amorphous HfO₂ surface with an OH density of 6.7 nm⁻², reaction O-H* + HfCp(NMe2)3 → O-Hf(C5H5)(NMe2)2* + HNMe2 (HfCp(NMe2)3 = (cyclopentadienyl)tris(dimethylamido)hafnium) at a full inhibitor layer of octylphosphonic acid (bound by OctPO3H2 + OH* → PC8H17O3* + H* + H2O; 5.0 per nm²), less one molecule per cell,, 10 Pa gas pressure, 1.19 nm² cell; transition-state theory on rev-vdW-DF2//r2SCAN+rVV10 (remark: not checked against measurements; from a constrained structure, not a true saddle; one patch of a glass that a learned potential made; the final products' energy is unknown; the reference layer relaxed to a lower form; with estimated vibrations); log10(r_net / s⁻¹) per site at 150 °C, competing reactions neglected -93.9; log10(r_net / s⁻¹) per site at 250 °C, competing reactions neglected -77.3; log10(r_net / s⁻¹) per site at 350 °C, competing reactions neglected -66.0